Computed values

Task: estimate the DFT-PBE result for ordered Sn0.4Si0.6C [P3m1].
Answer: average volume per atom 12.8 Å³ per atom

Q: What does DFT (LDA) give for ZnCdIn4O8 [F-43m]?
A: The average volume per atom is 13.1 Å³ per atom.